{"formula": "gas-phase reaction ZnCl(NHMe) → ZnCl + NHMe", "xc": "a collision-limit estimate on r²SCAN-D4//PBE0-D3(BJ)", "remark": "not checked against measurements", "log10 of an upper bound on the high-pressure rate constant in s⁻¹ at 200 °C": -13.5, "log10 of an upper bound on the high-pressure rate constant in s⁻¹ at 300 °C": -8.0, "log10 of an upper bound on the high-pressure rate constant in s⁻¹ at 400 °C": -4.2}
{"formula": "B_i defect in an MIM stack, Mo(110)/a-Al2O3/Mo(110)", "case": "d = 1.6 Å from the electrode's outermost plane, interface 1, 8.9×10¹³ cm^-2", "xc": "GGA-PBEsol", "remark": "one site in one model", "defect-to-electrode electron transfer (Bader charge analysis)": -0.78, "Bader charge on B [e]": -1.94}
{"formula": "Nb(CH3)_ads + H_ads -> Nb_ads + CH4_ads on NbSi2(10-12) (Si-terminated)", "xc": "harmonic transition-state theory on rev-vdW-DF2", "remark": "this method missed its lab check on barriers; the surface itself rearranges; the saddle is only one stage's, and another may be higher; DFT didn't follow the whole path", "log10 of the site-normalized forward rate constant in s⁻¹ at unit coverages, 200 °C": 3.4, "log10 of the site-normalized forward rate constant in s⁻¹ at unit coverages, 300 °C": 4.9, "log10 of the site-normalized forward rate constant in s⁻¹ at unit coverages, 400 °C": 6.0, "lg(k_rev/s⁻¹) at 300 °C, site-normalised, unit coverages": 7.1}
{"formula": "a-InGaZnO (In:Ga:Zn = 3:1:2)", "case": "O atom (bonded to 3 In; 3.05 Å from the defect) at interstitial H (charge -1; as a hydroxyl; nearest metals Zn at 2.4 Å, Zn at 2.4 Å, Zn at 2.6 Å, In at 2.6 Å and In at 2.7 Å)", "xc": "LAK on r²SCAN geometries", "remark": "such values missed their lab check; a learned potential made the glass; it may ionize in a larger cell; metals trap two of the electrons, and in HSE06 such forms are almost never as stable as charge +1", "¹⁷O quadrupolar coupling constant C_Q [MHz]": 5.57}
{"formula": "amorphous phase of Ta2O5", "case": "one H2 molecule, in the ring of 6 Ta and 6 O forming one cell's limiting constriction, whose centre lies 1.74 Å from the nearest atom of the undistorted network, shortest contact 2.11 Å for H···O", "xc": "r²SCAN+rVV10", "remark": "a learned potential made the glass; bonds of the glass change", "hop distance over the barrier [Å]": 7.5, "largest net atomic displacement in the glass network on barrier crossing [Å]": 0.2, "energy barrier for that single jump from its higher-energy side at coarser settings [eV]": 1.07, "diffusion barrier of that individual hop from its more stable site, with coarser settings [eV]": 1.38}
{"formula": "amorphous In-Ga oxide (In:Ga = 1:5)", "case": "In atom (neighbours O at 2.00, 2.08, 2.08, 2.09 and 2.64 Å; nearest metal Ga at 3.10 Å; 6.16 Å from the defect) at an O vacancy (charge +1; the missing O was bonded to 3 Ga; nearest metals Ga at 1.7 Å, Ga at 2.7 Å, Ga at 2.7 Å, Ga at 3.2 Å and Ga at 3.3 Å)", "xc": "HSE06 on r²SCAN geometries", "remark": "not checked against measurements; a learned potential made the glass; this method's Ga and In couplings were 30 to 70% too small in two measured radicals; the isotropic part lacks core polarization; this form is never the stable one in HSE06", "isotropic hyperfine parameter a for In-115 [MHz]": 23.6, "¹¹⁵In hyperfine coupling tensor principal component (smallest in magnitude) [MHz]": 23.3, "¹¹⁵In hyperfine interaction along the principal axis of second-strongest coupling [MHz]": 23.6, "¹¹⁵In hyperfine interaction along the principal axis of strongest coupling [MHz]": 23.8}
{"formula": "S_Si in IrSi(011) (Si termination, depth 1.5 Å)", "case": "S relaxes to an off-site position, axes chosen so that b < a < c", "xc": "rev-vdW-DF2", "remark": "this method missed its lab check on pure metals; reference state: a whole plane shifted sideways, so it may depend on the slab's size", "seg. energy (ref. like site at depth 4.5 Å, negative favors this site) [eV]": -0.20}
{"formula": "gas-phase dissociation HfCp2Br⁺ → HfCp2⁺ + Br", "xc": "ωB97M-V//ωB97X-D3(BJ)", "remark": "not checked against measurements", "E_diss at 0 K [eV]": 4.13}
{"formula": "(Li, V)-codoped w-AlN with Li on 8.33% and V on 8.33% of cation sites", "case": "fully relaxed, single Al40Li4V4N48 SQS", "xc": "GGA-PBEsol", "remark": "not checked against measurements; only r2SCAN+rVV10 found the lowest electronic state", "lattice parameter a [Å]": 3.144, "cell length c [Å]": 4.939}
{"formula": "gas-phase reaction Hf(NMe2)3(NiPr2) → Hf(NMe2)3 + NiPr2", "xc": "a collision-limit estimate on ωB97M-V//PBE0-D3(BJ)", "remark": "not checked against measurements", "log10 of an upper bound on the high-pressure rate constant in s⁻¹ at 200 °C": -23.6, "log10 of an upper bound on the high-pressure rate constant in s⁻¹ at 300 °C": -15.9, "log10 of an upper bound on the high-pressure rate constant in s⁻¹ at 400 °C": -10.5}
{"formula": "clean (110) surface of tungsten", "case": "MoCl5 adsorbed on a full inhibitor layer of butanethiol (bound by BuSH → C4H9* + S* + ½ H2; 2.7 per nm²), less one molecule per cell,, slab cell with a surface area of 1.48 nm²", "xc": "transition-state theory on r²SCAN+rVV10", "remark": "not checked against measurements; with estimated vibrations", "Arrhenius activation energy of molecular desorption at 400 °C [eV]": 5.58, "log10 of the desorption prefactor of the molecularly adsorbed species in s⁻¹ at 400 °C": 18.7, "lg(k_des/s⁻¹), molecular desorption, T = 250 °C": -35.1, "lg(k_des/s⁻¹), molecular desorption, T = 400 °C": -23.1, "lg(k_des/s⁻¹), molecular desorption, T = 550 °C": -15.5}
{"formula": "gas-phase reaction MgCpCl → MgCp + Cl", "xc": "PBE0-D3(BJ)", "d(Mg-Cl) to the leaving ligand in the reactant [Å]": 2.189, "total Wiberg-Mayer bond order to the leaving ligand": 0.41, "relaxed force constant of the bond that breaks [N/m]": 193, "total Bader charge of the departing ligand in the reactant complex [e]": -0.86, "non-ZPE-corrected dissociation energy to fragments in their unrelaxed geometries [kJ mol⁻¹]": 471}
{"formula": "free-standing wurtzite (P6_3mc) AlN(0001) slab with 6 cation layers", "case": "2×2 supercell, 2 Cl⁻ adsorbed on the positive surface and as many H⁺ on the negative surface per 33 Å² cell", "xc": "r²SCAN+rVV10", "remark": "not checked against measurements", "bulk-normalized polar displacement at the slab center (component along the bulk polarization) [%]": 80, "in-plane cation–anion polar displacement magnitude δ_∥ at the film center [Å]": 0.000, "polar displacement of cations relative to anions at the film center, toward the positive surface [Å]": 0.469}
{"formula": "amorphous InGaZnO4", "case": "O atom (bonded to 1 In and 2 Ga; 2.93 Å from the defect) at an O vacancy holding one H (charge -1; as H on metal; the missing O was bonded to 1 In and 3 Zn; nearest metals Zn at 1.7 Å, Zn at 1.9 Å, Zn at 2.6 Å, In at 3.1 Å and Ga at 3.3 Å)", "xc": "r²SCAN", "remark": "not checked against measurements; a learned potential made the glass; metals trap two of the electrons, and in HSE06 such forms are almost never as stable as charge +1; without the cell's charged background, about 0.2 eV higher per unit of positive charge; with the core hole its sign may differ", "initial-state O 1s core-level shift (CLS) from the mean O binding energy in the defect-free film [eV]": 0.32, "initial-state O 1s core-level shift (CLS) from the same atom's binding energy in the pristine structure [eV]": 0.56}
{"formula": "diamond cubic Si", "sg": "Fd-3m", "case": "Hf on Si's site", "xc": "HSE06", "q_min (lowest stable charge state) [e]": 0.00}
{"formula": "gas-phase DEA reaction SnF2Br2 + e⁻ → SnFBr2 + F⁻", "xc": "PBE0-D3(BJ)//ωB97X-D3(BJ)", "remark": "not checked against measurements", "thermochemical threshold E_th(0 K) [eV]": 1.16}
{"formula": "CH3C(ads) on the mixed Mo–Si termination of tetragonal MoSi2(110)", "xc": "RPBE//rev-vdW-DF2", "remark": "the same calculation in rev-vdW-DF2 missed its lab check", "formation energy (reference species: CH4(g), H2(g)) [eV]": 1.59}
{"formula": "wurtzite AlN doped with B (25% of all cation sites), with the dopants filling adjacent c-planes in sequence", "case": "supercell of Al36B12N48, σ_ij = 0 for all components", "xc": "LDA", "κ_⊥ (static, perpendicular to c, fixed strain)": 8.43, "c-axis static dielectric constant, strain-clamped": 9.32}
{"formula": "the gas-phase dissociative ionization e⁻ + CF3CF=CHF → CF3CCHF⁺ (rearranged) + F + 2 e⁻", "case": "parent molecule: (Z)-1,2,3,3,3-pentafluoropropene", "xc": "ωB97M-V//ωB97X-D3(BJ)", "thermochemical threshold E_th(0 K) [eV]": 12.92}
{"formula": "methylated amorphous SiO2 (a model of SiOCH), with 2.8 Si-CH3 and 1.4 OH per nm²", "case": "reaction O-[C4H12NSi]* + Ru(EtCp)(NC4H4) → O-Ru(NC4H4)* + [C4H12NSi]EtCp (Ru(EtCp)(NC4H4) = (ethylcyclopentadienyl)(pyrrolyl)ruthenium) at a full inhibitor layer of bis(dimethylamino)dimethylsilane (bound by SiMe2(NMe2)2 + H* → SiC4H12N* + C2H7N; 0.7 per nm²), 1.45 nm² cell", "xc": "ωB97M-V//r²SCAN+rVV10", "remark": "not checked against measurements; one patch of a glass that a learned potential made; the slab may have a lower form", "energy change of reaction from isolated reactants to adsorbed products [eV]": 3.12, "energy of the separated products relative to the separated reactants [eV]": 3.94}
{"formula": "clean (0001) surface of ruthenium", "case": "reaction C2H5O* → C2H5* + O* at a full inhibitor layer of ethanol (bound by EtOH → C2H5O* + ½ H2; 5.7 per nm²), slab cell with a surface area of 1.57 nm²", "xc": "transition-state theory on optB88-vdW//r²SCAN+rVV10", "remark": "r2SCAN+rVV10 missed its lab check on layers' densities and losses; the reference surface relaxed to a lower form; with estimated vibrations", "log10 k_fwd (k_fwd in s⁻¹) at 250 °C": 0.1}
{"formula": "gaseous AlH(tBu)", "case": "name: (tert-butyl)hydridoaluminium", "xc": "binary-encounter-Bethe (BEB) theory on Hartree-Fock orbitals with an ωB97M-V threshold", "remark": "not checked against measurements", "σ_max (total electron-impact ionization) [Å²]": 14.8, "electron ionization (EI) cross-section peak energy [eV]": 66}
{"formula": "3C-SiC:Te (F-43m, 0.926% of Si sites, [Te] = 4.5×10²⁰ cm⁻³)", "case": "periodic dopants in charge state q = 0, undoped lattice parameters from r2SCAN, w/o SOC", "xc": "LAK on r²SCAN geometries", "remark": "the same calculation in HSE06 missed its lab check", "computed change in E_g with doping (host-like valence edge to host-like conduction edge) [eV]": -0.094}
{"formula": "post-reaction complex for the gas-phase ligand metathesis TaCl5 + Al(C2H5)3 → Ta(C2H5)Cl4 + Al(C2H5)2Cl", "case": "spin multiplicity 1", "xc": "ωB97X-D3(BJ)", "Ta-Cl internuclear distance for the bond broken in going from reactants to products [Å]": 2.57, "MBO(Ta–Cl) for the bond broken during the reaction": 0.56, "Al-C internuclear distance for the bond broken in going from reactants to products [Å]": 3.63, "MBO(Al–C) for the bond broken during the reaction": 0.00, "distance between the Ta and C atoms that become bonded in the reaction [Å]": 2.16, "MBO(Ta–C) for the bond formed during the reaction": 1.11}